Computed values

r2SCAN gives Zr8C4O (space group P-4m2) a mean on-site interatomic force constant (IFC) for Zr of 199 N/m, a mean on-site interatomic force constant (IFC) for C of 192 N/m and a mean on-site interatomic force constant (IFC) for O of 115 N/m. r2SCAN with spin–orbit coupling predicts that free holes in LaCuMgSe3 (space group P2_1/m) (remark: The undoped crystal's own electrons and holes change the coefficient by 10 μV/K or more up to 10¹⁸ per cm³ at 900 K, and the second set's often at heavier doping and lower temperature too. Those values hang on the gap, and on giving electrons and holes the same relaxation time. r2SCAN usually makes a gap too narrow. HSE06 gives these bands a gap of 1.49 eV) has a thermopower at 600 K for a doping level of 1e+18 cm⁻³ of 653 μV K⁻¹, a thermopower at 600 K for a doping level of 1e+19 cm⁻³ of 455 μV K⁻¹, a thermopower at 600 K for a doping level of 1e+20 cm⁻³ of 257 μV K⁻¹ and a thermopower at 600 K for a doping level of 1e+21 cm⁻³ of 69 μV K⁻¹. r2SCAN predicts that La3MgAlS7 (space group P6_3) (remark: signs depend on the cell's orientation) has a piezoelectric stress coefficient e14 of -0.03 C/m2, a piezoelectric stress coefficient e15 of 0.09 C/m2, a piezoelectric stress coefficient e31 of 0.08 C/m2 and a piezoelectric stress coefficient e33 of -1.70 C/m2. r2SCAN gives Cu2CdSiSeS3 (space group Cm) (at 600 K) a phonon frequency below which 50% of the heat is carried for a grain size of 100 nm of 37 1/cm and a phonon frequency below which 90% of the heat is carried for a grain size of 100 nm of 72 1/cm.